Calculated properties

Within r2SCAN+rVV10//rev-vdW-DF2, the reaction Ti(N(CH3)2)3Cp(g) + 1/2 Si2Cl6(g) → TiSi(s) + 4 C2H4(g) + 3 HCN(g) + 1/2 H2(g) + 3 HCl(g) (remark: this method missed its lab check, putting depositions too far uphill) is found to have a reaction energy (electronic) of 11.18 eV, a reaction Gibbs energy at 200 °C with all gaseous species at partial pressures of 1 bar of 3.73 eV, a reaction Gibbs energy at 300 °C with all gaseous species at partial pressures of 1 bar of 2.37 eV and a reaction Gibbs energy at 400 °C with all gaseous species at partial pressures of 1 bar of 1.02 eV.